| compound | functional | remark | result |
|---|---|---|---|
| Ag(100) deposited on LaSeF(101̄0) | r²SCAN+rVV10 | this method failed a lab check: work of separation | work of separation (WoS) 0.373 J/m² |
| R-3m Cs2O(0001) on R3m InSe(0001) | r²SCAN+rVV10 with HSE06 band edges | - | valence-band edge of Cs₂O above that of InSe 1.04 eV; conduction-band edge of Cs₂O above that of InSe 2.19 eV |
| OsP₂(010) deposited on Ta₃N₅(001), lattice match 2 | r²SCAN+rVV10 | - | work of separation (WoS) 1.61 J/m²; minimum interfacial distance 1.70 Å; interface dipole barrier 1.72 eV |
| Hf₃AlN(010) deposited on K₂O(110) | r²SCAN+rVV10 | - | minimum interfacial distance 2.07 Å; interface dipole barrier 3.98 eV |
| Ru₂Si(010) deposited on YAg(110) | r²SCAN+rVV10 | - | work of separation (WoS) 3.30 J/m²; minimum interfacial distance 2.66 Å; contact potential difference 1.51 eV |
| SrTi on amorphous HfO2 | r²SCAN with HSE06 band edges | a learned potential made the glass; doubtful | barrier height ΦBp 4.61 eV |
| P63/mmc Zr(10-11) on P-31m BaSb2O6(10-11) | r²SCAN+rVV10 | this method failed a lab check: work of separation | work of separation (WoS) 4.64 J/m² |
| GaP(110) deposited on RuTe₂(110) | r²SCAN+rVV10 | - | work of separation (WoS) 1.14 J/m²; minimum interfacial distance 2.46 Å; interface dipole barrier 0.517 eV |
| P-3m1 SnSe2(0001) on R-3m RbLaSe2(0001) | r²SCAN+rVV10 with HSE06 band edges | - | valence-band edge of SnSe₂ above that of RbLaSe₂ -0.945 eV; conduction-band edge of SnSe₂ above that of RbLaSe₂ -2.55 eV |
| LaCuOS(001) deposited on tetragonal BaTiO₃(100) | r²SCAN+rVV10 | - | work of separation (WoS) 1.65 J/m²; minimum interfacial distance 1.91 Å; interface dipole barrier -0.475 eV |
| hexagonal MoTe₂(0001) with a Rb₂PbCl₆(111) overlayer | r²SCAN+rVV10 with HSE06 band edges | - | valence-band edge of Rb₂PbCl₆ above that of MoTe₂ -1.89 eV; conduction-band edge of Rb₂PbCl₆ above that of MoTe₂ -0.820 eV |
| KNbO₃/KSbO₃, strained to SrTiO₃ (001) | a dielectric-dependent hybrid with spin–orbit coupling | - | valence-band edge of KNbO₃ above that of KSbO₃ 0.371 eV; theoretical energy gap of KNbO₃ 2.98 eV; theoretical energy gap of KSbO₃ 1.44 eV |